Computed values

Q: What does HSE06 give for an O vacancy with added N near the interface of amorphous ZrO2 on amorphous Al2O3 (0.1 Å into the amorphous Al2O3 from interface 1) (remark: one site in one model; the defect moves or rebonds away from this site; an unsure charge correction; its depth differs with its charge; this method missed its lab check)?
A: The transition level above valence band of amorphous ZrO2 (+5/+1) is 1.90 eV.

Q: What does TASK give for O vacancy with 2 added H atoms near the amorphous ZrO2/amorphous SiO2 interface (0.3 Å into the amorphous ZrO2 from interface 1) (remark: one site in one model; a metastable level in HSE06; the same calculation in HSE06 missed its lab check)?
A: The transition level above valence band of amorphous ZrO2 (+1/0) is 1.46 eV.